Calculated properties

SiGe (F-43m) with Al on 1.56% of the Si sites (3.7×10²⁰ cm⁻³) (ordered alloy, periodic array of neutral dopants, at the undoped r2SCAN lattice, no spin-orbit coupling) was studied in r2SCAN (remark: not checked against measurements), where its theoretical band gap Eg of the undoped host equals 0.774 eV.

Within r2SCAN, β-Ga2O3:W (C2/m, [W] = 6.3×10²⁰ cm⁻³, on 1.67% of Ga sites) (periodic array of neutral dopants, site beside 6 O, at the undoped r2SCAN lattice, site symmetry m, no spin-orbit coupling) (remark: not checked against measurements) is found to have a theoretical band gap Eg of the undoped host of 2.964 eV.

Within HSE06 on r²SCAN geometries, hexagonal SiC (4H, P6₃mc) containing 7.6×10²⁰ Ga atoms/cm³ in place of 1.56% of the C atoms (periodic array of neutral dopants, site beside 4 Si (hexagonal), at the undoped r2SCAN lattice, site symmetry 3m, no spin-orbit coupling) (remark: not checked against measurements) is found to have a theoretical band gap Eg of the undoped host of 3.136 eV.

Within r2SCAN, heavily Ga-doped Si3Ge (P-4m2) with 2.08% substitution on the Si sublattice (7.5×10²⁰ cm⁻³) (ordered alloy, periodic array of neutral dopants, site beside 2 Si and 2 Ge, at the undoped r2SCAN lattice, site symmetry mm2, no spin-orbit coupling) (remark: not checked against measurements) is found to have a theoretical band gap Eg of the undoped host of 0.553 eV.

Within LAK on r²SCAN geometries, heavily doped Ge (Fd-3m) with Sb substituting for 1.56% of the host atoms (6.8×10²⁰ cm⁻³) (periodic array of neutral dopants, at the undoped r2SCAN lattice, no spin-orbit coupling, conduction band edge taken at L) (remark: not checked against measurements) is found to have a theoretical band gap Eg of the undoped host of 0.754 eV.

Within r2SCAN, the R3m phase of InGaZnO4 with beryllium impurities occupying 6.25% of the zinc lattice sites (7.7×10²⁰ per cm³) (crystal with Ga and Zn in separate layers, periodic array of neutral dopants, at the undoped r2SCAN lattice, no spin-orbit coupling) (remark: not checked against measurements) is found to have a theoretical band gap Eg of the undoped host of 1.746 eV and a theoretical eigenvalue gap between occupied and empty bands of the doped system on the k-mesh used of 1.786 eV.

Within TASK on r²SCAN geometries, heavily doped Si (Fd-3m) with As substituting for 0.781% of the host atoms (3.9×10²⁰ cm⁻³) (periodic array of neutral dopants, at the undoped r2SCAN lattice, no spin-orbit coupling) (remark: not checked against measurements) is found to have a theoretical band gap Eg of the undoped host of 1.024 eV.

Within TASK on r²SCAN geometries, the 4H polytype of SiC (P6₃mc) with gallium substituted for 2.78% of its carbon atoms (1.3×10²¹ dopants per cm³) (periodic array of neutral dopants, site beside 4 Si (hexagonal), at the undoped r2SCAN lattice, site symmetry 3m, no spin-orbit coupling) (remark: not checked against measurements) is found to have a theoretical band gap Eg of the undoped host of 2.955 eV.

β-Ga2O3 (C2/m) with substitutional Br_O at a concentration of 1.6×10²¹ cm⁻³ (2.78% of O sites) (periodic array of neutral dopants, site beside 3 Ga (1 of them tetrahedral), at the undoped r2SCAN lattice, no spin-orbit coupling) was studied in HSE06 on r²SCAN geometries (remark: not checked against measurements), where its theoretical band gap Eg of the undoped host equals 4.149 eV.

Si (Fd-3m) with B on 1.85% of the Si sites (9.2×10²⁰ cm⁻³) (periodic array of neutral dopants, at the undoped r2SCAN lattice, no spin-orbit coupling) was studied in r2SCAN (remark: not checked against measurements), where its theoretical band gap Eg of the undoped host equals 0.779 eV.

Within HSE06 on r²SCAN geometries, SnO2 (P42/mnm) doped on the Sn site at an atomic ratio W/(W+Sn) of 4.17% (1.1×10²¹ cm⁻³) (periodic array of neutral dopants, at the undoped r2SCAN lattice, no spin-orbit coupling) (remark: not checked against measurements) is found to have a theoretical band gap Eg of the undoped host of 2.828 eV.

Within LAK on r²SCAN geometries, Si (Fd-3m) with As on 1.85% of the Si sites (9.2×10²⁰ cm⁻³) (periodic array of neutral dopants, at the undoped r2SCAN lattice, no spin-orbit coupling) (remark: not checked against measurements) is found to have a theoretical band gap Eg of the undoped host of 1.136 eV.

In2O3 (Ia-3) with Al on 3.12% of the In sites (9.5×10²⁰ cm⁻³) (periodic array of neutral dopants, site beside 6 O, at the undoped r2SCAN lattice, site symmetry -3, no spin-orbit coupling) was studied in r2SCAN (remark: not checked against measurements), where its theoretical band gap Eg of the undoped host equals 1.647 eV.

β-Ga2O3 (C2/m) with substitutional H_O at a concentration of 1.6×10²¹ cm⁻³ (2.78% of O sites) (periodic array of neutral dopants, site beside 3 Ga (1 of them tetrahedral), at the undoped r2SCAN lattice, site symmetry m, no spin-orbit coupling) was studied in TASK on r²SCAN geometries (remark: not checked against measurements), where its theoretical band gap Eg of the undoped host equals 4.058 eV.

Within TASK on r²SCAN geometries, Si3Ge (P-4m2) with N on 12.5% of the Ge sites (1.5×10²¹ cm⁻³) (ordered alloy, periodic array of neutral dopants, at the undoped r2SCAN lattice, site symmetry m, no spin-orbit coupling) (remark: not checked against measurements) is found to have a theoretical band gap Eg of the undoped host of 0.756 eV.

Within HSE06 on r²SCAN geometries, heavily doped Si (Fd-3m) with In substituting for 1.85% of the host atoms (9.2×10²⁰ cm⁻³) (periodic array of neutral dopants, at the undoped r2SCAN lattice, no spin-orbit coupling) (remark: not checked against measurements) is found to have a theoretical band gap Eg of the undoped host of 1.149 eV.